HgCdSe₂ (space group #26)
functional: r2SCAN
V/N: 29.2 Å3/atom

HfAuMg2 (space group F-43m)
functional: vdW-DF3-opt2
V/N: 18.9 Å3/atom